Calculated properties

hexagonal Zr2Al (#187) / r2SCAN meta-GGA / maximum local magnetic moment: 0.63 Bohr magnetons / saturation magnetization: 0.39 T / absolute spin polarisation at the Fermi level: 10 % / ferromagnetic stabilization energy relative to the lowest competing magnetic order: 13.2 meV per magnetic atom